La2O2S (P-3m1): theory against experiment

Lattice thermal conductivity at 300 K. Calculations give 8.53 W/(m K) with Boltzmann equation in PET-OMat, on a structure that the potential relaxed and DFT didn't, by the Boltzmann equation in a learned potential and 9.27 W/(m K) with Boltzmann equation in PET-MAD, on a structure that the potential relaxed and DFT didn't, by the Boltzmann equation in a learned potential. In the lab it is 0.05 W/(cm K), or 5 W/(m K) (thermal conductivity, hexagonal, single crystal).